Relaxed structures from a DFT study of interstitial H near the interface of nitrided SiO2 on Si0.75Ge0.25(110) strained to Si

They can include metastable forms and reference structures, such as a clean host or a free molecule. Learned potentials proposed many of the starting structures, and made any amorphous part.

A periodic cell (Ge24H5N8O68Si131, charge +1), relaxed in r2SCAN:
236
Lattice="10.8886 0 0 0 11.5491 0 -0.7137 -0.4219 31.6983" pbc="T T T"
Si 1.347 7.771 0.487
Si 2.52 5.639 0.66
Si 7.763 1.773 0.853
Si 7.945 5.512 0.902
Si 6.672 7.49 0.882
Si 2.805 9.542 0.864
Si 6.545 11.346 0.905
Si 7.948 9.45 0.992
Si 1.228 11.345 0.967
Si 2.322 1.884 1.056
Si 6.508 3.691 1.13
Si 1.061 3.861 1.081
Ge 10.782 7.605 2.569
Si 9.308 1.779 2.702
Si 3.775 5.719 2.724
Si 9.305 5.696 2.803
Ge 5.296 7.536 2.845
Si 3.772 1.743 2.913
Si 10.583 3.757 2.931
Si 3.951 9.501 2.878
Si 9.334 9.509 2.868
Si 5.217 11.43 2.854
Si 10.706 11.413 2.869
Ge 5.089 3.738 2.98
Si 7.94 1.805 4.664
Si 2.486 5.672 4.7
Si 1.125 7.568 4.664
Si 6.611 3.747 4.812
Si 1.132 3.756 4.781
Si 7.968 5.677 4.758
Si 6.593 7.552 4.835
Ge 2.508 9.494 4.783
Ge 7.955 9.504 4.815
Si 1.083 11.406 4.833
Si 6.575 11.46 4.766
Ge 2.453 1.783 4.864
Si 3.877 5.654 6.641
Si 10.658 7.598 6.609
Ge 9.27 1.786 6.673
Si 5.272 3.757 6.737
Ge 10.691 3.754 6.747
Si 9.312 5.686 6.686
Si 5.223 7.579 6.739
Si 3.888 9.506 6.75
Si 5.263 11.413 6.735
Si 10.65 11.397 6.748
Ge 3.893 1.813 6.81
Si 9.301 9.5 6.778
Si 1.151 7.605 8.521
Ge 2.518 5.65 8.627
Ge 7.931 5.663 8.636
Ge 1.144 -0.116 8.695
Si 6.586 -0.115 8.682
Si 7.942 1.797 8.674
Si 1.15 3.705 8.709
Si 6.58 3.706 8.672
Si 6.553 7.608 8.69
Si 2.531 9.496 8.68
Si 7.927 9.515 8.689
Si 2.523 1.823 8.761
Si 10.496 7.623 10.29
Si 9.304 1.788 10.616
Si -0.172 3.671 10.637
Ge 5.229 3.735 10.639
Ge 9.32 5.606 10.649
Si 3.883 5.7 10.588
Si 5.239 7.596 10.638
Si 3.843 9.465 10.642
Si 9.261 9.565 10.632
Si -0.206 -0.12 10.663
Ge 5.222 -0.129 10.671
Si 3.83 1.806 10.701
H 0.629 7.786 11.504
Si 7.951 1.794 12.545
Si 1.162 -0.127 12.592
Si 1.137 3.678 12.588
Si 6.597 3.69 12.591
Ge 2.544 5.613 12.558
Si 6.546 7.601 12.591
Si 2.602 9.571 12.641
Si 6.584 -0.092 12.659
Si 2.532 1.779 12.662
Ge 7.931 5.67 12.655
Ge 7.961 9.507 12.653
Si 1.345 7.622 12.922
Ge 9.281 1.8 14.523
Si -0.232 3.737 14.482
Si 5.258 3.652 14.506
Ge 3.965 5.641 14.539
Ge -0.165 -0.142 14.568
Si 3.869 1.763 14.633
Si 9.335 5.652 14.588
Si -0.249 7.596 14.629
Si 5.276 7.645 14.553
Si 9.314 9.512 14.64
Si 3.947 9.578 14.577
Si 5.325 -0.096 14.671
Si 1.11 3.723 16.369
Si 6.55 3.687 16.428
Si 2.508 5.588 16.4
Si 6.677 7.664 16.443
Si 2.434 1.817 16.532
Ge 7.916 5.641 16.529
Ge 1.302 7.621 16.458
Si 2.599 9.606 16.488
Si 1.112 -0.128 16.581
Ge 7.952 1.791 16.567
Si 6.604 -0.189 16.7
Si 8.083 9.521 16.656
Si 3.931 5.644 18.212
Si 5.231 7.569 18.239
Si 5.224 3.722 18.331
Si -0.144 3.78 18.323
Si 9.447 5.704 18.34
Si -0.003 7.513 18.41
Si 3.755 1.792 18.468
Si 9.361 1.878 18.482
Si 3.814 9.389 18.493
Si -0.239 -0.068 18.562
Si 5.087 -0.096 18.578
Si 9.488 9.39 18.631
O 0.986 3.987 19.52
O 6.349 4.018 19.534
H 8.492 1.943 19.69
O 3.204 5.856 19.67
O 5.983 7.453 19.693
O 2.748 8.909 19.668
O 0.753 0.214 19.84
O 9.062 5.946 19.947
N 0.658 7.098 20.007
O 8.63 9.041 19.997
O 5.649 0.422 20.091
N 3.175 1.424 20.124
Si 1.861 8.079 20.776
Si 1.679 1.05 20.864
Si 10.289 6.344 20.982
Si 4.634 1.301 21.064
Si 6.018 4.051 21.135
Si 1.065 3.919 21.151
O 4.969 2.857 21.341
Si 3.455 5.691 21.269
Si 5.93 7.144 21.279
O 0.898 2.343 21.487
N 5.201 5.558 21.549
Si 8.552 8.47 21.526
O 1.119 9.255 21.617
O 2.527 4.423 21.676
N -0.215 4.878 21.814
O 7.435 7.327 21.761
O 7.354 3.577 21.931
N 2.83 7.171 21.929
O 9.848 7.581 21.943
O 2.031 0.126 22.124
O 5.144 8.315 22.087
O 8.302 9.774 22.416
O 4.688 0.658 22.533
O 8.248 0.914 22.554
Si 1.725 10.234 22.748
Si 7.819 2.435 23.02
Si 3.82 8.139 23.008
O 3.094 9.554 23.281
Si 10.025 4.502 23.387
Si 8.052 11.039 23.368
O 9.196 3.098 23.588
Si 5.521 0.77 23.92
O 9.002 5.658 23.861
O 0.671 10.439 23.916
O 6.487 2.121 23.955
O 6.543 11.056 23.971
O 0.504 4.473 24.265
O 4.251 7.57 24.462
O 9.064 10.872 24.605
O 6.769 6.852 24.724
O 4.415 0.689 25.107
Si -0.325 10.638 25.141
Si 8.181 6.174 25.165
Si 5.354 6.98 25.499
Si 0.947 5.199 25.634
O 0.814 6.834 25.586
O 4.847 5.519 25.91
O 9.069 7.327 25.865
O 0.062 0.424 25.973
O 2.411 4.649 26.053
H 7.904 5.059 26.078
O -0.179 9.322 26.081
Si -0.342 7.732 26.349
Si 4.135 -0.069 26.512
O 4.939 10.1 26.496
O -0.226 4.777 26.673
Si 3.849 4.686 26.834
O 5.57 7.737 26.928
O 2.602 11.091 26.92
O 4.651 3.286 27.042
Si -0.431 0.822 27.46
O 8.969 0.182 27.602
Si 5.619 9.187 27.631
O 4.748 0.802 27.72
O -0.437 2.403 27.703
O 7.137 9.708 27.836
O -0.239 7.439 27.939
Si -0.178 3.954 28.045
Si 4.849 2.29 28.307
O 3.6 5.325 28.308
Si 1.892 10.753 28.353
O 0.608 0.16 28.522
O 1.498 9.205 28.605
Si 8.206 10.673 28.554
O 1.275 4.189 28.69
O 9.613 4.56 29.067
O 4.813 9.232 29.068
O 6.202 2.289 29.196
Si 0.718 7.884 29.156
O 9.343 9.725 29.205
O 3.631 2.69 29.275
Si 2.338 5.23 29.33
O 1.799 6.736 29.466
O 2.962 11.067 29.546
O 7.451 -0.011 29.694
O 8.61 2.395 29.972
Si 7.271 1.528 30.175
Si 4.003 10.024 30.246
Si 9.131 3.849 30.433
H 2.688 0.972 30.717
N -0.099 8.029 30.683
Si 9.67 9.338 30.734
Si 3.422 3.092 30.825
N 2.653 4.646 30.915
O 8.071 4.805 31.195
O 4.977 10.911 31.181
O 3.133 9.079 31.25
N 2.601 1.73 31.389
O -0.512 3.526 31.387
H 5.05 7.105 31.4
O 8.282 8.922 31.427
O -0.582 10.657 31.448
O 4.87 3.323 31.484

A periodic cell (Ge24H5N8O68Si131, net moment 1 μB), relaxed in r2SCAN:
236
Lattice="10.8886 0 0 0 11.5491 0 -0.7137 -0.4219 31.6983" pbc="T T T"
Si 1.356 7.776 0.484
Si 2.541 5.648 0.663
Si 7.781 1.778 0.854
Si 7.973 5.514 0.918
Si 6.701 7.493 0.892
Si 2.827 9.54 0.862
Si 6.563 11.349 0.911
Si 7.973 9.457 1.001
Si 1.257 11.349 0.967
Si 2.355 1.887 1.067
Si 6.53 3.699 1.133
Si 1.09 3.864 1.085
Ge 10.81 7.609 2.547
Si 9.344 1.784 2.693
Si 3.8 5.721 2.724
Si 9.335 5.7 2.814
Si 3.798 1.745 2.926
Si 10.615 3.762 2.933
Ge 5.322 7.54 2.852
Si 3.974 9.505 2.873
Si 9.364 9.513 2.872
Si 5.243 11.434 2.86
Si 10.737 11.417 2.868
Ge 5.116 3.741 2.985
Si 1.15 7.571 4.64
Si 7.986 1.808 4.653
Si 2.514 5.675 4.701
Si 6.654 3.741 4.807
Si 1.159 3.758 4.789
Si 8 5.681 4.771
Si 6.623 7.555 4.843
Ge 2.535 9.499 4.778
Ge 7.989 9.505 4.828
Si 1.107 11.411 4.839
Si 6.619 11.471 4.762
Ge 2.483 1.786 4.88
Si 3.933 5.635 6.621
Si 10.684 7.599 6.562
Ge 9.289 1.788 6.683
Si 5.324 3.745 6.734
Si 9.334 5.693 6.708
Si 5.25 7.582 6.743
Si 3.945 9.53 6.723
Si 5.319 11.426 6.732
Ge 3.923 1.813 6.83
Ge 10.709 3.758 6.753
Si 9.328 9.496 6.802
Si 10.668 11.397 6.755
Si 1.396 7.608 8.229
Ge 2.585 5.611 8.594
Si 2.601 9.532 8.637
Si 7.95 1.799 8.684
Si 1.15 3.713 8.725
Si 6.606 3.72 8.688
Ge 7.966 5.681 8.674
Si 6.567 7.609 8.703
Si 7.97 9.494 8.733
Ge 1.143 11.423 8.712
Si 6.619 11.418 8.701
Si 2.518 1.822 8.769
H 0.474 7.626 9.619
Si 9.302 1.792 10.625
Ge 5.22 3.737 10.641
Si 3.869 5.7 10.604
Si 5.231 7.594 10.643
Si 3.831 9.463 10.647
Si -0.224 -0.126 10.683
Ge 5.214 -0.134 10.674
Si 3.825 1.804 10.706
Si -0.188 3.686 10.655
Ge 9.298 5.617 10.713
Si 9.25 9.555 10.716
Si 10.489 7.627 10.982
Ge 2.472 5.669 12.542
Si 1.153 -0.128 12.594
Si 7.926 1.792 12.551
Si 1.133 3.688 12.591
Si 6.552 3.673 12.615
Si 6.527 7.599 12.602
Si 2.514 9.516 12.605
Si 6.536 -0.077 12.685
Si 2.513 1.781 12.666
Ge 7.88 5.641 12.685
Si 1.118 7.63 12.718
Ge 7.908 9.534 12.691
Ge 9.263 1.799 14.522
Si -0.257 3.743 14.479
Si 5.197 3.655 14.512
Ge 3.906 5.651 14.513
Si 5.234 7.642 14.548
Si 3.877 9.556 14.541
Ge -0.193 -0.153 14.566
Si 9.316 5.665 14.597
Si -0.24 7.595 14.623
Si 5.254 -0.108 14.674
Si 3.823 1.762 14.65
Si 9.292 9.494 14.656
Si 1.076 3.73 16.372
Si 6.515 3.69 16.42
Si 2.474 5.596 16.398
Si 6.645 7.662 16.436
Si 2.388 1.817 16.541
Ge 7.888 5.639 16.532
Ge 1.259 7.621 16.475
Si 2.565 9.596 16.483
Si 1.079 -0.135 16.583
Ge 7.912 1.787 16.554
Si 6.564 -0.197 16.691
Si 8.052 9.519 16.664
Si 3.903 5.644 18.204
Si 5.206 7.566 18.233
Si 5.195 3.722 18.324
Si -0.183 3.781 18.321
Si 9.409 5.706 18.35
Si -0.032 7.51 18.417
Si 3.726 1.791 18.463
Si 9.324 1.874 18.471
Si 3.786 9.385 18.485
Si -0.271 -0.072 18.559
Si 5.057 -0.1 18.572
Si 9.454 9.386 18.636
O 0.95 3.979 19.523
O 6.321 4.013 19.533
H 8.46 1.935 19.684
O 3.18 5.856 19.67
O 5.962 7.449 19.69
O 2.727 8.904 19.672
O 0.719 0.22 19.843
O 9.032 5.942 19.965
N 0.631 7.092 20.019
O 8.602 9.046 20.013
O 5.62 0.42 20.09
N 3.149 1.43 20.128
Si 1.837 8.073 20.772
Si 1.653 1.052 20.86
Si 10.263 6.342 20.989
Si 4.609 1.3 21.06
Si 1.041 3.915 21.149
Si 5.995 4.049 21.131
Si 3.433 5.689 21.265
Si 5.907 7.143 21.273
O 4.952 2.853 21.353
O 0.876 2.342 21.498
Si 8.529 8.467 21.535
N 5.179 5.556 21.551
O 1.097 9.249 21.619
O 2.505 4.421 21.675
N -0.234 4.877 21.823
O 7.408 7.328 21.771
O 7.337 3.58 21.929
N 2.807 7.167 21.932
O 9.822 7.576 21.958
O 2.009 0.124 22.121
O 5.121 8.315 22.082
O 8.289 9.768 22.437
O 4.667 0.655 22.533
O 8.231 0.914 22.553
Si 1.706 10.232 22.741
Si 7.801 2.437 23.013
Si 3.799 8.138 23.003
O 3.073 9.553 23.283
Si 10.012 4.498 23.39
Si 8.038 11.042 23.372
O 9.178 3.097 23.59
Si 5.506 0.774 23.913
O 8.992 5.654 23.872
O 0.653 10.439 23.912
O 6.47 2.124 23.95
O 6.529 11.062 23.976
O 0.489 4.465 24.275
O 4.24 7.576 24.46
O 9.051 10.89 24.613
O 6.763 6.862 24.722
O 4.406 0.698 25.107
Si -0.336 10.644 25.139
Si 8.17 6.179 25.169
Si 5.346 6.989 25.493
Si 0.942 5.201 25.634
O 0.805 6.837 25.58
O 4.846 5.525 25.904
O 9.061 7.329 25.87
O 0.067 0.426 25.971
O 2.41 4.656 26.048
H 7.886 5.069 26.087
O -0.191 9.326 26.076
Si -0.348 7.736 26.347
Si 4.14 -0.062 26.512
O 4.954 10.113 26.494
O -0.222 4.784 26.684
Si 3.849 4.69 26.828
O 5.567 7.745 26.922
O 2.61 11.092 26.921
O 4.654 3.291 27.036
Si -0.422 0.824 27.46
O 8.978 0.186 27.6
Si 5.63 9.194 27.628
O 4.751 0.811 27.719
O -0.428 2.406 27.7
O 7.151 9.706 27.833
O -0.238 7.448 27.936
Si -0.165 3.954 28.052
Si 4.86 2.299 28.305
O 3.608 5.33 28.302
Si 1.903 10.755 28.355
O 0.619 0.164 28.521
O 1.508 9.207 28.595
Si 8.215 10.677 28.555
O 1.293 4.181 28.688
O 9.633 4.561 29.08
O 4.825 9.239 29.063
O 6.218 2.297 29.185
Si 0.725 7.888 29.151
O 9.356 9.736 29.205
O 3.648 2.701 29.278
Si 2.349 5.23 29.329
O 1.802 6.734 29.449
O 2.974 11.068 29.546
O 7.454 -0.003 29.685
O 8.621 2.398 29.97
Si 7.279 1.535 30.177
Si 4.017 10.025 30.248
Si 9.154 3.845 30.446
H 2.723 0.982 30.726
N -0.085 8.037 30.675
Si 9.689 9.35 30.735
Si 3.447 3.104 30.831
N 2.672 4.655 30.913
O 8.101 4.804 31.209
O 3.147 9.071 31.239
O 4.993 10.907 31.184
N 2.636 1.738 31.398
O -0.485 3.507 31.387
H 5.086 7.105 31.403
O 8.298 8.941 31.425
O -0.553 10.667 31.442
O 4.899 3.344 31.479

A periodic cell (Ge24H5N8O68Si131, charge -1), relaxed in r2SCAN:
236
Lattice="10.8886 0 0 0 11.5491 0 -0.7137 -0.4219 31.6983" pbc="T T T"
Si 1.345 7.773 0.512
Si 2.524 5.642 0.679
Si 7.764 1.774 0.865
Si 7.963 5.511 0.924
Si 6.69 7.491 0.898
Si 2.813 9.54 0.875
Si 6.548 11.343 0.923
Si 7.962 9.454 1.015
Si 1.242 11.348 0.98
Si 2.344 1.883 1.078
Si 6.514 3.698 1.141
Si 1.072 3.855 1.095
Ge 10.795 7.606 2.598
Si 9.321 1.78 2.712
Si 3.782 5.72 2.737
Si 9.316 5.696 2.824
Si 3.784 1.742 2.936
Si 10.597 3.758 2.943
Ge 5.309 7.536 2.858
Si 3.957 9.498 2.886
Si 9.344 9.511 2.891
Si 5.228 11.428 2.872
Si 10.72 11.413 2.879
Ge 5.101 3.739 2.994
Si 7.958 1.805 4.677
Si 2.497 5.673 4.717
Si 1.133 7.569 4.702
Si 6.627 3.746 4.826
Si 1.14 3.756 4.802
Si 7.982 5.677 4.782
Ge 2.523 9.494 4.798
Ge 7.973 9.5 4.846
Si 1.094 11.405 4.848
Si 6.594 11.46 4.783
Ge 2.465 1.784 4.889
Si 6.604 7.551 4.853
Si 3.898 5.651 6.65
Ge 9.283 1.788 6.692
Si 9.308 5.688 6.718
Si 10.677 7.581 6.657
Si 5.282 11.419 6.749
Ge 3.91 1.82 6.837
Si 5.297 3.763 6.756
Ge 10.699 3.762 6.77
Si 5.232 7.584 6.754
Si 3.904 9.519 6.764
Si 9.319 9.488 6.813
Si 10.66 11.395 6.764
Ge 2.53 5.64 8.622
Si 1.165 7.582 8.563
Si 7.942 1.806 8.689
Si 1.149 3.706 8.742
Si 6.612 3.735 8.689
Ge 7.992 5.679 8.714
Si 6.57 7.593 8.698
Si 2.534 9.476 8.682
Si 7.942 9.5 8.729
Ge 1.144 11.419 8.715
Si 6.608 11.427 8.697
Si 2.511 1.817 8.77
Si 9.32 1.834 10.616
Ge 5.231 3.738 10.64
Si -0.221 3.755 10.644
Si 3.877 5.696 10.6
Si 5.238 7.596 10.639
Si 0.063 7.954 10.617
H 1.047 9.248 10.6
Si 3.837 9.464 10.646
Si -0.24 -0.098 10.668
Ge 5.221 -0.139 10.673
Si 3.836 1.804 10.703
Ge 9.488 5.852 10.657
Si 9.271 9.561 10.664
Si 7.942 1.802 12.533
Ge 2.489 5.654 12.546
Si 1.165 -0.141 12.568
Si 1.135 3.683 12.561
Si 6.607 3.71 12.586
Ge 7.97 5.668 12.59
Si 6.551 7.582 12.59
Si 2.53 9.501 12.605
Ge 7.94 9.508 12.65
Si 6.578 -0.087 12.663
Si 2.514 1.775 12.654
Si 1.143 7.609 12.664
Ge -0.172 -0.152 14.543
Ge 9.285 1.802 14.502
Si -0.239 3.749 14.459
Si 5.242 3.668 14.485
Ge 3.937 5.65 14.502
Si 5.257 7.645 14.534
Si 3.907 9.567 14.528
Si 3.861 1.77 14.616
Si 9.32 5.663 14.565
Si -0.227 7.579 14.569
Si 9.315 9.489 14.624
Si 5.291 -0.107 14.654
Si 1.101 3.728 16.35
Si 6.537 3.689 16.407
Si 2.498 5.595 16.379
Ge 1.276 7.621 16.427
Si 6.664 7.661 16.423
Si 2.419 1.817 16.512
Ge 7.939 1.79 16.538
Ge 7.908 5.64 16.509
Si 2.588 9.595 16.465
Si 1.105 -0.134 16.561
Si 8.074 9.517 16.636
Si 6.593 -0.192 16.675
Si 3.919 5.646 18.189
Si 5.221 7.569 18.218
Si 5.211 3.722 18.306
Si -0.156 3.782 18.299
Si 9.432 5.705 18.323
Si 3.745 1.789 18.444
Si -0.011 7.511 18.383
Si -0.245 -0.071 18.537
Si 9.351 1.875 18.453
Si 3.801 9.388 18.468
Si 5.081 -0.1 18.556
Si 9.475 9.387 18.607
O 0.969 3.983 19.514
O 6.332 4.009 19.526
H 8.497 1.939 19.673
O 3.197 5.857 19.66
O 5.966 7.455 19.685
O 2.751 8.915 19.674
O 0.731 0.215 19.838
O 9.054 5.939 19.944
N 0.65 7.098 19.997
O 8.623 9.047 19.991
O 5.636 0.417 20.084
N 3.162 1.427 20.116
Si 1.666 1.05 20.847
Si 1.853 8.076 20.756
Si 4.621 1.297 21.046
Si 10.283 6.344 20.964
Si 1.056 3.916 21.136
Si 6.002 4.047 21.119
Si 3.446 5.69 21.252
Si 5.92 7.142 21.263
O 4.964 2.848 21.353
O 0.893 2.343 21.49
N 5.191 5.555 21.545
Si 8.546 8.464 21.508
O 1.109 9.245 21.614
O 2.517 4.424 21.669
N -0.218 4.881 21.812
O 7.423 7.328 21.756
O 7.343 3.581 21.925
N 2.82 7.168 21.922
O 9.837 7.574 21.938
O 2.015 0.125 22.116
O 5.141 8.309 22.09
O 8.302 9.764 22.418
O 4.675 0.652 22.523
O 8.241 0.913 22.543
Si 1.718 10.231 22.732
Si 7.809 2.436 23.002
Si 3.809 8.135 22.994
O 3.087 9.553 23.274
Si 10.019 4.502 23.373
Si 8.047 11.036 23.353
O 9.186 3.099 23.578
Si 5.514 0.767 23.902
O 6.481 2.116 23.945
O 8.995 5.655 23.861
O 0.671 10.432 23.913
O 6.539 11.054 23.96
O 0.487 4.47 24.274
O 4.239 7.573 24.458
O 9.06 10.883 24.595
O 6.759 6.851 24.722
O 4.415 0.686 25.101
Si -0.33 10.636 25.13
Si 8.17 6.17 25.16
Si 5.342 6.985 25.492
Si 0.934 5.196 25.639
O 0.799 6.832 25.594
O 4.835 5.525 25.911
O 9.056 7.319 25.871
O 0.063 0.418 25.968
O 2.402 4.651 26.053
H 7.889 5.055 26.072
O -0.198 9.319 26.072
Si -0.357 7.732 26.354
Si 4.139 -0.067 26.508
O 4.958 10.111 26.5
O -0.231 4.774 26.686
Si 3.84 4.69 26.837
O 5.564 7.742 26.921
O 2.609 11.078 26.916
O 4.646 3.292 27.045
Si -0.427 0.814 27.457
O 8.975 0.172 27.6
Si 5.625 9.188 27.635
O 4.739 0.813 27.714
O -0.435 2.396 27.698
O 7.147 9.697 27.842
O -0.256 7.451 27.945
Si -0.174 3.944 28.056
Si 4.848 2.297 28.313
O 3.594 5.329 28.31
Si 1.901 10.744 28.354
O 0.619 0.156 28.515
O 1.496 9.198 28.598
Si 8.21 10.67 28.563
O 1.285 4.172 28.687
O 9.624 4.549 29.081
O 4.815 9.229 29.066
O 6.205 2.289 29.191
Si 0.708 7.884 29.165
O 9.35 9.731 29.215
O 3.634 2.697 29.283
Si 2.335 5.223 29.338
O 1.782 6.725 29.448
O 2.971 11.06 29.541
O 7.445 -0.006 29.684
O 8.608 2.392 29.969
Si 7.266 1.529 30.189
Si 4.007 10.016 30.256
Si 9.144 3.836 30.451
H 2.704 0.978 30.729
N -0.097 8.032 30.69
Si 9.681 9.348 30.749
Si 3.432 3.099 30.839
N 2.654 4.649 30.919
O 8.091 4.797 31.21
O 3.127 9.069 31.241
O 4.984 10.898 31.187
N 2.618 1.734 31.401
O -0.493 3.493 31.386
H 5.082 7.108 31.403
O 8.287 8.944 31.435
O -0.558 10.668 31.442
O 4.885 3.341 31.481

A periodic cell (Ge24H5N8O68Si131, net moment 1 μB), relaxed in r2SCAN:
236
Lattice="10.8886 0 0 0 11.5491 0 -0.7137 -0.4219 31.6983" pbc="T T T"
Si 1.334 7.769 0.487
Si 2.515 5.64 0.666
Si 7.757 1.773 0.857
Si 7.935 5.51 0.902
Si 6.664 7.489 0.881
Si 2.796 9.54 0.865
Si 6.538 11.345 0.907
Si 7.942 9.448 0.986
Si 1.219 11.343 0.968
Si 2.315 1.882 1.059
Si 6.498 3.689 1.13
Si 1.054 3.86 1.084
Ge 10.773 7.602 2.555
Si 9.302 1.778 2.706
Si 3.769 5.717 2.725
Si 9.293 5.695 2.801
Ge 5.291 7.535 2.846
Si 3.764 1.741 2.913
Si 10.574 3.758 2.929
Si 3.942 9.499 2.876
Si 9.323 9.505 2.863
Si 5.21 11.428 2.854
Si 10.695 11.408 2.866
Ge 5.084 3.736 2.981
Si 1.109 7.565 4.648
Si 7.935 1.803 4.669
Si 2.476 5.673 4.698
Si 6.606 3.745 4.815
Si 1.121 3.756 4.781
Si 7.965 5.675 4.763
Si 6.588 7.55 4.838
Ge 2.498 9.488 4.78
Ge 7.952 9.502 4.817
Si 1.07 11.399 4.831
Si 6.569 11.457 4.767
Ge 2.435 1.778 4.858
Si 3.866 5.651 6.64
Si 10.662 7.596 6.601
Ge 9.266 1.782 6.679
Si 5.252 3.747 6.731
Si 9.306 5.689 6.693
Si 5.215 7.576 6.742
Si 3.88 9.504 6.747
Si 5.247 11.415 6.729
Ge 3.873 1.808 6.801
Ge 10.685 3.754 6.752
Si 9.297 9.492 6.782
Si 10.643 11.39 6.75
Si 1.138 7.605 8.505
Ge 7.909 5.644 8.633
Ge 2.513 5.657 8.63
Si 7.929 1.791 8.675
Si 1.15 3.706 8.714
Si 6.558 3.694 8.661
Si 6.551 7.604 8.689
Si 2.53 9.484 8.68
Si 7.919 9.517 8.691
Ge 1.141 11.424 8.699
Si 6.572 11.43 8.674
Si 2.515 1.818 8.763
Si 10.467 7.621 10.21
Si 9.309 1.787 10.61
Si -0.18 3.68 10.639
Ge 5.224 3.738 10.642
Ge 9.311 5.613 10.613
Si 3.874 5.701 10.597
Si 5.237 7.594 10.638
Si 3.837 9.463 10.647
Si 9.263 9.551 10.608
Si -0.213 -0.129 10.667
Ge 5.22 -0.135 10.674
Si 3.831 1.804 10.704
H 0.518 7.698 11.568
Si 7.956 1.795 12.541
Si 1.171 -0.132 12.584
Si 1.147 3.692 12.584
Si 6.609 3.698 12.588
Ge 2.542 5.637 12.575
Ge 7.952 5.675 12.642
Si 6.558 7.603 12.588
Ge 7.983 9.503 12.645
Si 6.597 -0.098 12.658
Si 2.529 1.783 12.662
Si 2.602 9.56 12.651
Si 1.349 7.638 12.949
Ge 9.295 1.803 14.517
Si -0.224 3.746 14.479
Si 5.274 3.654 14.508
Ge 3.979 5.639 14.531
Si 5.284 7.647 14.548
Ge -0.159 -0.148 14.562
Si 3.883 1.766 14.627
Si 9.353 5.669 14.585
Si 9.328 9.499 14.643
Si 3.956 9.584 14.567
Si 5.337 -0.096 14.673
Si -0.211 7.599 14.66
Si 1.124 3.731 16.364
Si 6.568 3.688 16.428
Si 2.523 5.595 16.396
Si 6.685 7.667 16.441
Si 2.443 1.82 16.524
Ge 7.931 5.646 16.527
Ge 1.314 7.624 16.487
Si 2.611 9.608 16.487
Si 1.122 -0.127 16.577
Ge 7.97 1.794 16.565
Si 6.62 -0.182 16.699
Si 8.092 9.524 16.658
Si 3.941 5.646 18.21
Si 5.237 7.573 18.236
Si 5.235 3.725 18.325
Si -0.13 3.787 18.318
Si 9.46 5.712 18.34
Si 0.016 7.516 18.423
Si 3.766 1.794 18.459
Si 9.379 1.882 18.478
Si 3.821 9.394 18.493
Si -0.227 -0.069 18.558
Si 5.101 -0.093 18.574
Si 9.495 9.39 18.629
O 0.995 3.992 19.525
O 6.355 4.015 19.54
H 8.514 1.95 19.689
O 3.214 5.857 19.674
O 5.983 7.459 19.699
O 2.763 8.914 19.683
O 0.76 0.211 19.845
O 9.073 5.946 19.954
N 0.668 7.098 20.028
O 8.64 9.045 20.004
O 5.659 0.428 20.093
N 3.183 1.43 20.123
Si 1.871 8.082 20.781
Si 1.689 1.053 20.859
Si 10.296 6.345 20.989
Si 4.641 1.304 21.06
Si 6.021 4.052 21.136
Si 1.072 3.92 21.151
Si 3.462 5.693 21.27
Si 5.935 7.145 21.28
O 4.976 2.858 21.356
O 0.908 2.344 21.491
Si 8.558 8.466 21.526
N 5.207 5.559 21.556
O 1.127 9.255 21.629
O 2.531 4.428 21.684
N -0.21 4.876 21.821
O 7.44 7.323 21.764
O 7.358 3.58 21.938
N 2.84 7.173 21.936
O 9.85 7.578 21.957
O 2.045 0.13 22.124
O 5.157 8.314 22.102
O 8.3 9.767 22.424
O 4.696 0.655 22.531
O 8.245 0.911 22.552
Si 1.738 10.241 22.748
Si 7.821 2.433 23.018
Si 3.828 8.14 23.012
O 3.104 9.558 23.288
Si 10.029 4.494 23.386
Si 8.052 11.036 23.367
O 9.2 3.09 23.59
Si 5.524 0.77 23.918
O 9.003 5.647 23.867
O 0.686 10.453 23.919
O 6.491 2.119 23.959
O 6.547 11.056 23.979
O 0.504 4.464 24.273
O 4.252 7.571 24.47
O 9.071 10.877 24.601
O 6.769 6.848 24.727
O 4.416 0.689 25.105
Si -0.319 10.644 25.137
Si 8.183 6.174 25.166
Si 5.355 6.98 25.503
Si 0.946 5.199 25.636
O 0.814 6.834 25.582
O 4.849 5.519 25.918
O 9.071 7.333 25.856
O 0.061 0.429 25.974
O 2.411 4.652 26.056
H 7.908 5.067 26.089
O -0.174 9.325 26.073
Si -0.341 7.736 26.343
Si 4.132 -0.067 26.509
O 4.928 10.096 26.496
O -0.228 4.783 26.677
Si 3.848 4.686 26.838
O 5.574 7.738 26.931
O 2.597 11.1 26.916
O 4.648 3.284 27.044
Si -0.434 0.826 27.46
O 8.965 0.187 27.6
Si 5.615 9.19 27.633
O 4.749 0.801 27.716
O -0.439 2.407 27.701
O 7.13 9.717 27.831
O -0.241 7.443 27.933
Si -0.181 3.957 28.048
Si 4.845 2.288 28.31
O 3.6 5.324 28.313
Si 1.889 10.756 28.35
O 0.605 0.163 28.521
O 1.494 9.208 28.596
Si 8.201 10.678 28.554
O 1.274 4.191 28.688
O 9.609 4.561 29.068
O 4.808 9.232 29.067
O 6.198 2.289 29.197
Si 0.714 7.887 29.153
O 9.339 9.728 29.198
O 3.623 2.686 29.273
Si 2.336 5.232 29.333
O 1.797 6.739 29.454
O 2.96 11.069 29.54
O 7.447 -0.007 29.692
O 8.604 2.396 29.967
Si 7.265 1.53 30.183
Si 3.996 10.023 30.248
Si 9.127 3.848 30.436
H 2.675 0.972 30.713
N -0.106 8.029 30.674
Si 9.664 9.338 30.729
Si 3.412 3.09 30.825
N 2.648 4.647 30.915
O 8.065 4.802 31.193
O 3.12 9.079 31.243
O 4.97 10.911 31.179
N 2.583 1.732 31.382
O -0.513 3.521 31.382
H 5.044 7.104 31.395
O 8.271 8.925 31.413
O -0.586 10.657 31.44
O 4.862 3.315 31.479
